Simulation summary

We ran PET-OMat-S (machine-learned potential) on V2Co4PtGeSi4 (I4mm) and found that its cell volume per atom is 12 A^3/atom. When Z-phase TaCrN is calculated with HSE06, the D(E) averaged from about 0.2 eV below to about 0.2 eV above E_F is 0.250 states/eV per atom.